| formula | method | nearest-neighbor Pt distance at the step foot [Å] | Bader charge at the step's foot [e] | absolute Hirshfeld spin moment at the foot of the step [μ_B] |
|---|---|---|---|---|
| single gold adatom at the B-type step edge, with its triangular microfacet, on platinum (111) | PBEsol | 2.65 | -0.02 | 0.00 |